Computed values

Within r2SCAN+rVV10, imidazole adsorbed on dried amorphous SiO2, with strained, exposed Si and 1.4 free OH per nm² (coverage 0.69 per nm², intact) (remark: one small patch, and a learned potential made the glass; the surface is metastable, as it has a lower form) is found to have a net atoms-in-molecules (Bader) charge on the adsorbate of 0.07 e and an adsorption-induced change in vacuum level, ΔE_vac of -1.58 eV.
NH3 on Ru(0001) with 7.9 preadsorbed O atoms per nm² (1.02 nm² surface supercell) was studied in rev-vdW-DF2, where its net QTAIM charge on the adsorbate equals 0.20 e, its change in surface work function after adsorption equals -0.83 eV and its highest harmonic vibrational frequency of the adsorbate equals 3407 1/cm.
PH3 adsorbate on a bare β-Mo2N(001) slab (coverage 0.69 × 10¹⁴ cm⁻², molecular state) was studied in r2SCAN+rVV10 (remark: the surface is metastable, as it has a lower form; at best metastable, as a reacted form is lower in r2SCAN+rVV10), where its net atoms-in-molecules (Bader) charge on the adsorbate equals -0.01 e and its Φ(with adsorbate) − Φ(without adsorbate) equals -0.29 eV.
Within r2SCAN+rVV10, Mo(CO)6 adsorbed on hydroxylated anatase TiO2(001), with 4.7 terminal OH per nm² (coverage 0.78 per nm², intact) (remark: the real surface's reconstruction is left out) is found to have a net atoms-in-molecules (Bader) charge on the adsorbate of -0.01 e and an adsorption-induced change in vacuum level, ΔE_vac of -0.08 eV.
Within r2SCAN+rVV10, Ta(NMe2)5 adsorbed on bare InP(110) (coverage 0.68 × 10¹⁴ cm⁻², molecular state) is found to have a net atoms-in-molecules (Bader) charge on the adsorbate of 0.01 e and an adsorption-induced change in vacuum level, ΔE_vac of -0.95 eV.
adsorbed BHF on Mo(110) was studied in rev-vdW-DF2, where its net QTAIM charge on the adsorbate equals -0.62 e, its work function change upon adsorption at one adsorbate per 1.12 nm² equals 0.18 eV and its highest harmonic vibrational frequency of the adsorbate equals 1672 1/cm.
Within r2SCAN+rVV10, AsH3 adsorbed on hydroxylated rutile SnO2(110), with 4.7 terminal OH and 4.7 bridging OH per nm² (coverage 0.78 × 10¹⁴ cm⁻², molecular state) is found to have a net atoms-in-molecules (Bader) charge on the adsorbate of 0.03 e and an adsorption-induced change in vacuum level, ΔE_vac of -0.06 eV.
hexafluoroacetylacetone (enol) adsorbed on bare NiAl(110) (coverage 1.08 per nm², intact) was studied in r2SCAN+rVV10, where its net atoms-in-molecules (Bader) charge on the adsorbate equals -1.69 e and its Φ(with adsorbate) − Φ(without adsorbate) equals 0.19 eV.
HCl on an otherwise clean Ag(111) surface (coverage 0.87 × 10¹⁴ cm⁻², molecular state) was studied in r2SCAN+rVV10, where its net atoms-in-molecules (Bader) charge on the adsorbate equals -0.04 e and its Φ(with adsorbate) − Φ(without adsorbate) equals 0.08 eV.
cyclo[C(CCH3)CCHCHCH] adsorbed on Si-terminated CoSi2(111) was studied in rev-vdW-DF2, where its net QTAIM charge on the adsorbate equals -1.74 e, its work function change upon adsorption at one adsorbate per 1.12 nm² equals -0.59 eV and its highest harmonic vibrational frequency of the adsorbate equals 3140 1/cm.
Within r2SCAN+rVV10, Pt(acac)2 adsorbed on the clean Cu(111) surface (coverage 0.67 × 10¹⁴ cm⁻², molecular state) is found to have a net atoms-in-molecules (Bader) charge on the adsorbate of -0.05 e and a Φ(with adsorbate) − Φ(without adsorbate) of -1.22 eV.
Within r2SCAN+rVV10, MeSH adsorbed on bare Si(100), with buckled dimers (p(2×2)) (coverage 0.85 × 10¹⁴ cm⁻², molecular state) (remark: at best metastable, as a reacted form is lower in r2SCAN+rVV10) is found to have a net atoms-in-molecules (Bader) charge on the adsorbate of -0.02 e and an adsorption-induced change in vacuum level, ΔE_vac of -0.67 eV.
Within rev-vdW-DF2, NH2NH adsorbed on a (111) iridium surface already carrying 1.9 acetylacetonate groups per square nanometer (1.61 nm² cell, acac: acetylacetonate) is found to have a net QTAIM charge on the adsorbate of -0.14 e, a change in surface work function after adsorption of -0.37 eV and a highest harmonic vibrational frequency of the adsorbate of 3354 1/cm.
Within rev-vdW-DF2, SiHBr adsorbed on W(110) is found to have a net QTAIM charge on the adsorbate of -0.46 e, a work function change upon adsorption at one adsorbate per 1.14 nm² of 0.09 eV and a highest harmonic vibrational frequency of the adsorbate of 1596 1/cm.
HfCp(NMe2)3 adsorbed on β-Si3N4(0001) with 6.0 OH and 6.0 NH per nm² (coverage 0.67 × 10¹⁴ cm⁻², molecular state) was studied in r2SCAN+rVV10 (remark: the surface is metastable, as it has a lower form; at best metastable, as a reacted form is lower in r2SCAN+rVV10), where its net atoms-in-molecules (Bader) charge on the adsorbate equals 0.13 e and its adsorption-induced change in vacuum level, ΔE_vac equals -1.24 eV.
Within r2SCAN+rVV10, EtSH adsorbed on GaN(0001), with OH on three in four of the top Ga atoms and H2O on the rest (coverage 0.95 × 10¹⁴ cm⁻², molecular state) (remark: the slab has an unscreened polarization field; the surface is metastable, as it has a lower form) is found to have a net atoms-in-molecules (Bader) charge on the adsorbate of 0.03 e and an adsorption-induced change in vacuum level, ΔE_vac of 0.05 eV.
Within r2SCAN+rVV10, AlHMe2 adsorbed on TiN(111), with a full layer of NH in the places of the next N (coverage 1.08 × 10¹⁴ cm⁻², molecular state) (remark: an idealized termination; at best metastable, as a reacted form is lower in r2SCAN+rVV10) is found to have a net atoms-in-molecules (Bader) charge on the adsorbate of 0.05 e and a Φ(with adsorbate) − Φ(without adsorbate) of 1.54 eV.
Within r2SCAN+rVV10, H2O2 adsorbed on bare NiSi(010), in the setting Pnma, whose b is the shortest axis (coverage 0.89 per nm², intact) (remark: the thin slab distorts; the surface is metastable, as it has a lower form; at best metastable, as a reacted form is lower in r2SCAN+rVV10) is found to have a net atoms-in-molecules (Bader) charge on the adsorbate of -0.24 e and a Φ(with adsorbate) − Φ(without adsorbate) of 0.04 eV.
SiH(NMe2)3 adsorbed on fluorinated monoclinic HfO2(-111), with 18.3 F per nm² (coverage 0.76 × 10¹⁴ cm⁻², molecular state) was studied in r2SCAN+rVV10 (remark: the surface is metastable, as it has a lower form; a bond of the surface opens), where its net atoms-in-molecules (Bader) charge on the adsorbate equals 0.31 e and its adsorption-induced change in vacuum level, ΔE_vac equals -2.84 eV.
fluorinated m-ZrO2(-111) (18.0 F/nm²) with adsorbed OH (coverage 0.75 × 10¹⁴ cm⁻², molecular state) was studied in r2SCAN+rVV10 (remark: the surface is metastable, as it has a lower form), where its net atoms-in-molecules (Bader) charge on the adsorbate equals -0.03 e, its adsorption-induced change in vacuum level, ΔE_vac equals -0.14 eV and its absolute Hirshfeld spin moment of the adsorbate equals 0.85 Bohr magnetons.
Within rev-vdW-DF2, Al(N(CH3)2)I adsorbed on Al-terminated γ-TiAl(110) is found to have a net QTAIM charge on the adsorbate of -0.72 e, a work function change upon adsorption at one adsorbate per 1.37 nm² of -0.11 eV and a highest harmonic vibrational frequency of the adsorbate of 2987 1/cm.
Within rev-vdW-DF2, CH2CHCH2-precovered Rh(111) (3.0 CH2CHCH2 per nm²) with adsorbed N2H4 (1.01 nm² surface supercell) is found to have a net QTAIM charge on the adsorbate of 0.17 e, a change in surface work function after adsorption of -0.06 eV and a highest harmonic vibrational frequency of the adsorbate of 3387 1/cm.
ethanol vapor adsorbed on unpassivated Pd(111) (coverage 0.95 × 10¹⁴ cm⁻², molecular state) was studied in r2SCAN+rVV10, where its net atoms-in-molecules (Bader) charge on the adsorbate equals 0.05 e and its Φ(with adsorbate) − Φ(without adsorbate) equals -0.75 eV.
Within rev-vdW-DF2, CCHCHCHC adsorbed on Al-terminated Al3Ta(110) is found to have a net QTAIM charge on the adsorbate of -3.23 e, a work function change upon adsorption at one adsorbate per 1.4 nm² of -0.13 eV and a highest harmonic vibrational frequency of the adsorbate of 3073 1/cm.
Within rev-vdW-DF2, adsorbed CCHCHC on Co(0001) is found to have a net QTAIM charge on the adsorbate of -1.02 e, a work function change upon adsorption at one adsorbate per 0.85 nm² of -0.46 eV and a highest harmonic vibrational frequency of the adsorbate of 3062 1/cm.